Calculated properties

O-vacancy defect near the interface of an amorphous HfO2 film on amorphous InGa3Zn2O8 (z = 1.4 Å into a-InGa3Zn2O8 (z = 0 at interface 1), bonding neighbors: 2 Ga, 1 Hf) was studied in HISS (remark: one site in one model; a metastable level in HSE06; includes a wider rearrangement of the stack; not converged with the cell's size; the same calculation in HSE06 missed its lab check), where its thermodynamic charge-state transition energy (+1/0) measured from the valence band top of amorphous InGa3Zn2O8 equals 2.44 eV. Within PBE0-D3(BJ)//ωB97X-D3(BJ), the product complex of the gas-phase ligand exchange Rh(acac)(cod) + Zn(C2H5)2 → Rh(C2H5)(cod) + Zn(C2H5)(acac) (singlet; acac: acetylacetonate, cod: 1,5-cyclooctadiene) (remark: not checked against measurements) is found to have an enthalpy at 298 K with respect to the infinitely separated reactants of -74.4 kJ mol⁻¹.